Computed values

Within r²SCAN, the (110) surface of Fe5Si2B [I4/mcm] is found to have a surface formation energy of 2.19 J/m2.

Mg3HgTe4 [#121] was studied in r2SCAN+rVV10, where its ρ equals 4.83 g/cm³, its energy above the convex hull of competing phases equals 10 meV atom⁻¹ and its crystal binding energy relative to isolated atoms equals 2.83 eV per atom.

orthorhombic SiAs2 was studied in r2SCAN+D4 with independent particles and HSE06's gap, where absorption reaches 1 per μm (remark: by direct transitions alone, 0.31 eV above the indirect gap), where its E(α = 1 μm⁻¹) equals 1.86 eV.

Within PBE0, Sr3CaHf4O12 [#6] is found to have a formation energy per atom of -3.47 eV per atom.

Within HSE06, intrinsic part, bands filled at 300 K, Ca2PdPt2 [#71] is found to have a spin Hall conductivity σSH from the HSE06 hybrid functional of 706 ħ/e S/cm and an unconventional spin Hall conductivity (HSE06, spin polarisation along the spin flow) of 860 ħ/e S/cm.

Within PET-MAD, by classical dynamics at 300 K, Ga2SnTe [I-42d] (temperature: 800) is found to have a linear expansion coefficient α at 300 K from uMLIP molecular dynamics of 10.4 ppm/K.

a Sr2CuGa3(111) slab [#69] was studied in r²SCAN, where its WF equals 3.24 eV.

Within Ziman's formula (on r2SCAN's electron-phonon coupling, with PBEsol's spin-orbit correction), Hf4C3O [#65] is found to have a r2SCAN phonon-limited temperature coefficient of resistivity α at 300 K with any correction for spin-orbit coupling of 0.455 % per K.

Mg3Hg2Se5 [I-4m2] was studied in DD-RSH-CAM with spin-orbit coupling, where its computed bandgap difference (lowest direct − fundamental, DD-RSH-CAM) equals 0.00 eV.

calcium ferrite-type CaAl2O4 [#62] was studied in r2SCAN0, where its computed lowest direct bandgap equals 7.94 eV, its ρ equals 4.06 g/cm³ and its energy above the convex hull of competing phases equals 37 meV atom⁻¹. As measured, CaAl2O4 (orthorhombic) has a density of 2.98 g/cm³ (single crystal).

TlTiSbO6 [#149] was studied in HSE06, where its formation energy per atom equals -1.75 eV per atom.

YAlTeO6 [#163] was studied in r²SCAN, where its optical dielectric constant calculated with r2SCAN equals 3.48.